Task: estimate the DFT-LDA result for Si2BGe (space group C2/m) (remark: doubtful: a label or description may not fit the structure that was computed).
Answer: DOS near EF (about ±0.2 eV) 0.435 states/eV per atom

Task: estimate the PBEsol+DMFT result for Mo2GaC (space group No. 187).
Answer: largest persistent d-electron local moment in the paramagnet 0.116 Bohr magnetons, maximum instantaneous local moment of a d shell 1.752 Bohr magnetons and quasi-particle mass in units of the bare band mass 1.130

Task: estimate the r2SCAN+D3(BJ) result for C7H3F2P (space group No. 11).
Answer: calculated minimum direct band gap 2.997 eV

Q: What does HSE give for ErZrCo2 (space group Fm-3m)?
A: The net magnetic moment μ is 1.10 μB/atom.

Task: estimate the WC result for CsRbMgI4 (space group No. 63) (remark: doubtful: it includes the strain energy of another functional's geometry).
Answer: formation energy per atom -1.48 eV per atom

Q: What does DFT-LDA give for Ta2HfS4Te2 (space group No. 156)?
A: The calculated electronic band gap is 0.00 eV.

Task: estimate the HSE result for NdPd2Sn2 (space group I4/mmm) (-1% uniaxial strain along [100]).
Answer: maximum spin magnetic moment on a single atom 3.092 Bohr magnetons

Q: What does GGA-PBEsol give for GaSc2N3 (space group Imm2)?
A: The harmonic average of the effective mass of holes over crystal directions is 2.561 m₀ and the median of the energy distribution of optical transitions is 5.619 eV.

Q: What does PET-OMat-S (machine-learned potential) give for WNi2Si3 (space group No. 160)?
A: The formation energy per atom is -0.14 eV per atom.

Q: What does MACE-MPA-0 (machine-learned potential) give for Hf2V3Cu (space group No. 166)?
A: The elastic stiffness coefficient c44 is 43.20 GPa, the Poisson's ratio (Voigt–Reuss–Hill average) is 0.360, the longitudinal sound velocity vl (polycrystalline) is 4.176 km s⁻¹, the transverse acoustic velocity vT in polycrystalline form is 1.952 km s⁻¹ and the Debye characteristic temperature from elastic data is 259.6 K.

Q: What does mBEEF give for MnGa2Al6 (space group No. 189) (+2% uniaxial strain parallel to [0001])?
A: The E(ε) − E(0) is 2.140 meV atom⁻¹ and the axial stress under uniaxial loading (tensile positive) is 1.519 GPa.

Q: What does rev-vdW-DF2 give for Ga2S2Te (space group R-3m)?
A: The minimum optical phonon frequency ω_min at the Γ point (imaginary modes negative) is 34.18 1/cm.

Task: estimate the r²SCAN result for Ti2WMn3 (space group No. 123).
Answer: net magnetic moment μ 0.13 μB/atom

Q: What does GGA-PBEsol give for Fe3PdNi12 (space group No. 123) (applied [001]–[110] shear of +1.5%)?
A: The ⟨dNN⟩ is 2.441 Å, the shortest center-to-vertex distance in the Ni coordination polyhedron is 2.419 Å and the longest Ni–X distance (X = first-shell neighbor) is 2.574 Å.

Q: What does MEAM (force field) give for Cr3FeCo4 (space group No. 139) (-3% (001) biaxial strain)?
A: The volume per atom is 11.2 A^3/atom.

Q: What does GFN1-xTB (tight binding) give for Sn6SiC (space group No. 156) (remark: without LO-TO splitting)?
A: The highest-frequency Γ mode without LO–TO splitting is 534 1/cm.

Task: estimate the PBEsol+DMFT result for FeRu2Rh (space group No. 119) (remark: not the ground state).
Answer: largest persistent d-electron local moment in the paramagnet 1.395 Bohr magnetons, maximum instantaneous local moment of a d shell 2.256 Bohr magnetons and quasi-particle mass in units of the bare band mass 1.978

Q: What does rMS-RPBEl give for PbMg2Se2Te (space group P3m1)?
A: The volume per atom is 25.6 A^3/atom.

Q: What does GGA-PBEsol give for CaZnSi (space group No. 194) ((0001) plane strained biaxially by -2.25%, remaining dimensions unchanged)?
A: The DOS near EF (about ±0.2 eV) is 0.274 states/eV per atom, the E(ε) − E(0) is 13.91 meV atom⁻¹ and the average in-plane normal stress (+ tensile, − compressive) is -4.867 GPa.

Q: What does BEEF-vdW give for TiCu2Al5 (space group I4/mmm)?
A: The volume per atom is 14.6 A^3/atom.

Q: What does MACE-MPA-0 (machine-learned potential) give for In3CuAl3Ge2 (space group No. 189)?
A: The elastic stiffness coefficient c44 is 14.48 GPa, the Poisson's ratio (Voigt–Reuss–Hill average) is 0.430, the longitudinal sound velocity vl (polycrystalline) is 3.413 km s⁻¹, the transverse acoustic velocity vT in polycrystalline form is 1.198 km s⁻¹ and the Debye characteristic temperature from elastic data is 149.0 K.

Task: estimate the PET-MAD-S 1.6 (machine-learned potential) result for RbLiPtF6 (space group No. 162).
Answer: frequency of the highest optical mode at Γ in the computed cell 474.5 1/cm and ΔE vs. P312 order 621.1 meV atom⁻¹

Q: What does r2SCAN-L give for MnGe (space group No. 221)?
A: The net magnetic moment μ is 0.48 μB/atom.
As measured, MnGe (B20, P213) has a saturation moment per atom of 0.95 μB (in a saturating field, 5 K, approximate; field-induced technical saturation above about 13 T, helimagnet, magnetization curves).

Task: estimate the MACE-MPA-0 (machine-learned potential) result for Ag7Ga (space group Fmmm) (remark: without LO-TO splitting).
Answer: highest-frequency Γ mode without LO–TO splitting 146 1/cm

Task: estimate the rVV10 result for C4H5F2NO2 (space group P21/c) (at 1.5 GPa) (remark: doubtful).
Answer: harmonic average of the effective mass of holes over crystal directions 7.707 m₀

Q: What does vdW-DF3-opt1 give for KClF6 (space group No. 166) (remark: doubtful)?
A: The harmonic average of the effective mass of holes over crystal directions is 4.931 m₀.

Task: estimate the r2SCAN+SOC result for ordered MnGa0.2Al0.8 (space group No. 123).
Answer: net magnetic moment μ 1.61 μB/atom

Q: What does TM give for Mo2Al3 (space group No. 139)?
A: The volume per atom is 15.1 A^3/atom.

Q: What does DFT-LDA give for Zn3Sb2 (space group C2/m)?
A: The volume per atom is 23.2 A^3/atom.

Q: What does M06-HF give for MgLa2ZrO6 (space group No. 148)?
A: The calculated minimum direct band gap is 13.31 eV and the median of the energy distribution of optical transitions is 17.97 eV.

Q: What does r²SCAN give for InAl5PSb5 (space group P3m1) (on the lattice of InGa5PSb5)?
A: The Hill shear modulus is 31.37 GPa, the E_Hill is 80.18 GPa, the elastic stiffness coefficient c11 is 105.3 GPa, the elastic stiffness coefficient c12 is 39.53 GPa and the elastic stiffness coefficient c13 is 33.06 GPa.

Q: What does r²SCAN give for Ti6O (space group No. 162) (-1.2% (11-20) biaxial strain)?
A: The (11-20) out-of-plane strain is 1.038 %.